{"compound": "monoclinic HfO2", "space_group": "P21/c, no. 14", "system": "S(O)-Zr(Hf), charge -1, spin 1/2, on the O site with 3 Hf at a mean 2.08 Å, about C1 symmetry, nucleus: Hf with 7 O at 2.05 to 2.25 Å, 3.3 Å from the atom with the most spin", "method": "hybrid DFT (HSE06)", "remark": "hardly checked against measurements for such a metal; the isotropic part lacks core polarization", "Hf-177 isotropic HFCC [MHz]": 5.78, "¹⁷⁷Hf anisotropic hyperfine parameter b (A∥ = a + 2b) [MHz]": -0.32}